Q: What does r2SCAN give for KRhSeS (R3m)?
A: The in-plane (ab) hole effective mass is 1.3 mₑ and the c-axis hole mass mh,c is 2.2 mₑ.

Task: estimate the r2SCAN result for As3NiPd4Sr2 (P-4m2).
Answer: principal component of the electric field gradient at the strontium site -0.50 ×10²¹ V/m², EFG asymmetry parameter η at the Sr site 0.87, magnitude of the Sr quadrupole coupling constant 3.72 MHz, highest-frequency Sr NQR line 0.581 MHz, principal component of the electric field gradient at the nickel site -3.89 ×10²¹ V/m² and EFG asymmetry parameter η at the Ni site 0.00